| crystal | case | theory | Wiberg bond index (WBI) for Fe–O(carboxyl) | Wiberg index W_Fe–OH | minimum iron–water Wiberg bond index | maximum Fe–OH₂ Wiberg bond index |
|---|---|---|---|---|---|---|
| [Fe(C5H11NO2S)(OH)(H2O)4]²⁺ in aqueous solution | octahedral, sextet, ligand bound by 1 carboxyl O, protonated at amine N; ligand, in any protonation state: L-methioninate | ωB97M-V/SMD//B3LYP-D4 with no outer waters | 0.22 | 0.68 | 0.20 | 0.24 |